Simulation summary

| Crystal | System | Theory | Remark | Thermochemical threshold energy at 0 K [eV] |
|---|---|---|---|---|
| Cl⁺ fragment ion production via e⁻ + Nb(SiH3)Cl4 → Nb(SiH3)Cl3 + Cl⁺ + 2e⁻ in the gas phase | - | ωB97M-V//ωB97X-D3(BJ) | not checked against measurements | 16.23 |
| the gas-phase ion-pair formation e⁻ + Ru(CO)3(NCMe) → Ru(CO)2(NCMe)⁻ + CO⁺ + e⁻ | NCMe: acetonitrile | PBE0-D3(BJ)//ωB97X-D3(BJ) | not checked against measurements | 14.81 |
| gas-phase ion-pair formation e⁻ + Pt(CO)2(CNMe) → Pt(CO)(CNMe)⁻ + CO⁺ + e⁻ | CNMe: methyl isocyanide | PBE0-D3(BJ)//ωB97X-D3(BJ) | not checked against measurements | 14.27 |
| gas-phase negative ion formation via e⁻ + BrF4 → BrF3⁻ + F | - | B2GP-PLYP-D3(BJ)//ωB97X-D3(BJ) | not checked against measurements | -2.25 |